Computed values

## In₇AlAs₈(110) surface [No. 216], In₃AlAs₄ termination above As, from the bulk band edges
r2SCAN+rVV10 results
electron affinity: 4.77 eV

## GdP₅(010) surface [No. 11], a half layer of GdP termination above P, from the bulk band edges
HSE06 hybrid DFT results
electron affinity: 4.33 eV

## Rb2KFeF6 [Fm-3m], (100) surface, ending in KFeF4 over F, from the bulk band edges
r2SCAN+U results
electron affinity: 2.71 eV

## KYO₂(0001) surface [No. 166], a half layer of K termination above O, from the bulk band edges
HSE06 hybrid DFT results
remark: The ionisation energy lies outside the usual range, so it may be wrong
electron affinity: -3.42 eV

## Sr₂BiGaO₆(001) surface [No. 87], Sr₂O₂ termination above BiGaO₄, from the bulk band edges
HSE06 hybrid DFT results
electron affinity: 3.20 eV

## orthorhombic magnesium silicon nitride(110) surface [No. 33], MgN termination above Mg, from the bulk band edges
r2SCAN meta-GGA results
electron affinity: 0.39 eV

## C₂₀H₂₈N₈Na₂NiO₆(001) surface [No. 2], N (out of CN) termination above a half layer of H, C (out of CN), a half layer of H, C, N (out of CN), a half layer of H, H, C, N, C (out of CN) and H, from the bulk band edges
HSE06 hybrid DFT results
electron affinity: 1.74 eV

## Na₂NbO₂(AsO₄) [No. 15], (110) facet, 2 O termination above Na, from the bulk band edges
HSE06 hybrid DFT results
electron affinity: 3.29 eV

## gold(I) iodide(001) surface [No. 138], I termination above 2 Au, from the bulk band edges
HSE06 hybrid DFT results
electron affinity: 3.12 eV

## Ca₆GeO₈(100) surface [No. 225], Ca₂GeO₄ termination above O, from the bulk band edges
HSE06 hybrid DFT results
electron affinity: 1.34 eV

## YPO4 [P21/c], (010) surface, ending in half a plane of O over O, from the bulk band edges
r2SCAN meta-GGA results
electron affinity: 1.36 eV

## Zn₄P₆N₁₂Se(110) surface [No. 217], a half layer of P termination above 2 N, from the bulk band edges
r2SCAN meta-GGA results
electron affinity: 2.45 eV